At the PET-MAD-S 1.6 (machine-learned potential) level, a neutral N vacancy defect (v_N) (site 6 of 6) in HfZr4TiN6 [#156] (36-atom cell, from the pure elements) shows a formation energy of 3.23 eV.

According to PBEsol, neutral O at an interstitial site (O_i) in Zn4S3Te [#115] (32-atom cell, from the pure elements) has a formation energy of -0.48 eV.

According to PBEsol, Sr2Pd2SiGe5 [#38] has a ΔEf of -0.61 eV/atom.

According to PBEsol, the (10-10) surface of MnNi5 [P-62m] (3.7 Å film) has a net spin moment of 1.17 μB/atom.

At the PBEsol level, the oP10-CrB4 (001) surface (7.1 Å film) shows a calculated band gap Eg of 0.00 eV.

At the HSE06 level, the LaY2ScO6 (010) surface [#8] (5.6 Å film) shows a calculated band gap Eg of 3.79 eV.

According to TASK, CaMgSi2P4 [#82] has a calculated band gap Eg of 2.15 eV.

According to HSE06, the NbW2Mo4 (100) surface [#69] (7.9 Å film) has a calculated band gap Eg of 0.00 eV.